Simulation summary

ordered Hg₀.₅Zn₀.₅Se in No. 156 by r2SCAN meta-GGA → calculated band gap Eg 0.2 eV
orthorhombic GeS in No. 62, +3.6% (100) biaxial strain by r2SCAN+rVV10 → calculated band gap Eg 1.5 eV [experimental value: unstrained GeS (orthorhombic, Pnma): band gap 1.65 eV (direct)]
PtS₂, isolated sheet, constrained to the PtSe₂ lattice by HSE06 hybrid DFT → calculated band gap Eg 2.2 eV
WO₃ in No. 129, -3% (001) biaxial strain, out-of-plane dimension fixed by DFT (PBE) → calculated band gap Eg 0.5 eV [experimental value: unstrained WO3 (P21/c): band gap 2.76 eV]
AlB₅N₆ in No. 156, ε = +2% along [1-100], all other strain components zero by DFT (PBE) → calculated band gap Eg 3.4 eV
ordered Ge₀.₇₅Si₀.₂₅O₂ in No. 71 by HSE06+D3(BJ) → calculated band gap Eg 4.4 eV
PbSb2O6-type CaSb2O6 in P-31m by GLLB-SC → calculated band gap Eg 5.6 eV [experimental value: band gap 3.6 eV (layered structure)]
AlPb2NbO6 in Pmm2, on the lattice of ScPb2NbO6 by DFT (PBEsol) → calculated band gap Eg 2.2 eV
InCuAg₂ in No. 156 by DFT-LDA → calculated band gap Eg 0.0 eV
Ge₂PBr, isolated sheet, uniaxially strained by -2.4% along a shortest lattice vector by SCAN → calculated band gap Eg 1.3 eV
ordered AlTe₀.₅Se₀.₅ in No. 160 by DFT-LDA → calculated band gap Eg 0.9 eV
Re₂WS₆, isolated sheet by HSE06@PBE → calculated band gap Eg 1.0 eV
full-Heusler AlFe₂Ta by DFT (PBEsol) → calculated band gap Eg 0.2 eV
VTaS₅ in No. 65 by DFT (PBE) → calculated band gap Eg 0.0 eV
InGaPAs in P3m1, at 4 GPa by HSE06+D3(BJ) → calculated band gap Eg 0.9 eV
cubic Laves phase Co₂Ti by DFT (PBE) → calculated band gap Eg 0.0 eV